Simulation summary

Calculations on gaseous CoCp(C2Me2) (name: (2-butyne)(cyclopentadienyl)cobalt) with ωB97X-D3(BJ) (remark: a ground state's spin is unsure) yield a shortest center-to-ligand Co-C distance of 1.904 Å, a largest Co–C separation between centre and ligand of 2.287 Å and a C2Me2-Co-Cp angle of 179 degrees.

With ωB97X-D3(BJ), we obtain for gaseous CoCp(CO)(NMe3)⁺ (doublet, cation of: carbonyl(cyclopentadienyl)(trimethylamine)cobalt) a shortest center-to-ligand Co-C distance of 1.835 Å, a largest Co–C separation between centre and ligand of 2.137 Å, a cobalt–nitrogen distance of 2.004 Å, a C–Co–Cp bond angle of 124 deg, an angle C-Co-N of 98 deg and a Cnt–Co–N angle (Cnt = cyclopentadienyl centroid) of 136 deg.